First-principles data

1. rutile germanium(IV) oxide, Fe_i diffusion, path: the lowest for long-range travel along one line, charge +2: hybrid DFT (HSE06) (remark: a change of spin could lower the barrier; the supercell may bias an open shell's anisotropy; not checked against measurements) slope of the migration barrier with tensile biaxial strain in the (001) plane -121 meV/%, slope of the migration barrier with tensile strain under uniaxial stress along [100] -33 meV/%